Calculated properties

r²SCAN predicts that N_O point defect close to the interface of amorphous HfO2 on amorphous In3GaZn2O8 (at a depth of 6.4 Å in amorphous In3GaZn2O8 from interface 1) (remark: one site in one model; the glass itself may hold the carrier; includes a wider rearrangement of the stack; the same calculation in HSE06 missed its lab check) has a +3/+2 trap level above the valence band edge of amorphous In3GaZn2O8 of 0.34 eV, a +2/0 trap level above the valence band edge of amorphous In3GaZn2O8 of 0.89 eV and a +2/-1 trap level above the valence band edge of amorphous In3GaZn2O8 of 0.90 eV. HSE gives V_O with 2 added H near the a-Al2O3/a-In3GaZn2O8 interface (at a depth of 0.4 Å in amorphous In3GaZn2O8 from interface 1) (remark: one site in one model; a metastable level; the glass itself may hold the carrier; the passivant doesn't stay bonded at the defect; includes a wider rearrangement of the stack; this method missed its lab check) a +3/+2 trap level above the valence band edge of amorphous In3GaZn2O8 of 0.52 eV.